Computed values

Crystal  Space group  Theory  Result  measured
hexagonal ordered Ga0.25Al0.75As  P6_3mc  r2SCAN+rVV10  computed smallest direct band-gap energy E_g,dir 1.71 eV  Ga0.25Al0.75As (alloy, F-43m): smallest direct gap 2.42 eV (300 K, Schottky barrier photoresponse)
orthorhombic Ca2SnO4 (calcium orthostannate)  Pmc2_1  HSE06  computed smallest direct band-gap energy E_g,dir 4.49 eV  Ca2SnO4 (Pbam): band gap 5.05 eV
tetragonal ordered BeSe0.5S0.5  P-4m2  HSE06  computed smallest direct band-gap energy E_g,dir 3.63 eV; computed electronic band gap E_g with SOC included 3.29 eV  -
monoclinic Al2 S4 Sn1  C2/c  HSE06  computed smallest direct band-gap energy E_g,dir 2.66 eV; crystallographic density D_x 3.10 g cm⁻³  -
cubic Os1 Te1 Zr1  F-43m  HSE06  computed smallest direct band-gap energy E_g,dir 1.06 eV  -
triclinic Ag3 Au1 La4 Te8  P1  HSE06  computed smallest direct band-gap energy E_g,dir 1.16 eV  -
tetragonal Al5 Li1 S8  P-4  r2SCAN  computed smallest direct band-gap energy E_g,dir 2.95 eV  -
trigonal Ba1 K2 Ni1 O8 V2  P-3m1  HSE06  computed smallest direct band-gap energy E_g,dir 5.12 eV; computed electronic band gap E_g with SOC included 5.04 eV  -